Simulation summary

formula; symmetry; theory; ΔE_f [eV/atom]
Mo₆NiTa₂; C2/m; HSE06; 0.07